Calculated properties

## hexagonal CdCo3Ge2 in P6/mmm, no. 191
MACE-MPA-0 (machine-learned potential) results
single-crystal elastic constant C44: 60.63 GPa
Voigt-Reuss-Hill Poisson ratio ν_VRH: 0.281
longitudinal sound velocity vl (polycrystalline): 5.268 km/s
transverse elastic wave velocity in the polycrystal: 2.908 km/s
θD^el: 392.0 K

## Sr2Ag in Pnnm, at 4 GPa
r2SCAN meta-GGA results
DOS near EF (about ±0.2 eV): 0.705 states/eV per atom

## TiZrZn2 in Fm-3m
DFT (PBEsol) results
bulk modulus B: 122 GPa

## tetragonal FePtNi in I4mm, no. 107, +2.4% biaxial strain in the (110) plane
SCAN results
calculated energy gap: 0.00 eV